Formula & Case & Method & Remark & Mean adsorption energy per adsorbate (negative if bound) (10.7 per nm²) [eV] & Mean adsorption energy per adsorbate (negative if bound) (12.9 per nm²) [eV] \\
\hline
adlayer of CO on the Al-terminated (110) surface of Al$_{3}$Ti & 1.4 nm² cell & optB88-vdW//rev-vdW-DF2 & not checked against measurements; the surface itself rearranges; at best metastable in rev-vdW-DF2 & -0.88 & -0.82 \\